Co4Ge6SnSi (space group Cm)
functional: DFT (r2SCAN)
heat of formation: -0.01 eV/atom

In2Sb4Se4Te5 (space group No. 8), 2D sheet, 1 layer
functional: r²SCAN+D3(BJ)
heat of formation: -0.22 eV/atom

BeZn3S2Se2 (space group No. 160)
functional: DFT (r2SCAN)
heat of formation: -0.93 eV/atom

AgHS (space group No. 39), 2D sheet, 1 layer
functional: rVV10
heat of formation: -0.09 eV/atom

silver lanthanum molybdate (space group No. 82)
functional: WC
remark: doubtful: it includes the strain energy of another functional's geometry
heat of formation: -2.17 eV/atom

Ba2In5Al3 (space group P-4m2)
functional: PET-OMAD-S (machine-learned potential)
heat of formation: -0.32 eV/atom

Nb4Rh4As3P (space group No. 6)
functional: DFT (PBEsol)
heat of formation: -0.75 eV/atom

ordered RhAs0.5Sb0.5 (space group No. 14)
functional: hybrid DFT (HSE06)
remark: doubtful: it includes the strain energy of another functional's geometry
heat of formation: -0.69 eV/atom

V6CrMo4In (space group Imm2)
functional: hybrid DFT (HSE06)
heat of formation: 0.02 eV/atom

MnPtSe2S2 (space group No. 10)
functional: r²SCAN+rVV10
remark: not the ground state
heat of formation: -0.59 eV/atom

BaSrCd2Sb2Br2 (space group P2/m)
functional: DFT (PBEsol)
heat of formation: -1.18 eV/atom

Ge6TeSeS4 (space group No. 8)
functional: rev-vdW-DF2
heat of formation: -0.35 eV/atom

LaPt3Al2 (space group No. 63)
functional: r²SCAN+SOC
remark: doubtful: it includes the strain energy of another functional's geometry
heat of formation: -1.13 eV/atom

TiSnPtS6 (space group No. 146)
functional: SevenNet-0+D3(BJ) (machine-learned potential)
remark: doubtful: it relaxed to a cell whose proportions differ from the given one's by over 8%
heat of formation: -0.78 eV/atom

CuBiSF2 (space group No. 63)
functional: DFT (r2SCAN)
heat of formation: -1.47 eV/atom

CoPdNi5 (space group No. 160)
functional: vdW-DF-C09
remark: doubtful: it includes the strain energy of another functional's geometry
heat of formation: 0.06 eV/atom